DFT results

When ZrAsP [Pmc2₁, no. 26] is calculated with GGA-PBE, the density of states within about 0.4 eV of the Fermi level is 0.180 states/eV per atom. We ran HSEsol on a 2D sheet of ordered In₀.₅Ga₀.₅Se [P6₃mc, no. 186] (3 layers) (remark: doubtful) and found that its electron affinity is 4.21 eV.